DFT results

wurtzite indium monophosphide in P6_3mc, No. 186, neutral vacant P site (Va_P), in the indium-rich limit, using a cell of 36 atoms by PET-OMat-S+D3(BJ) (machine-learned potential) → defect formation energy 1.86 eV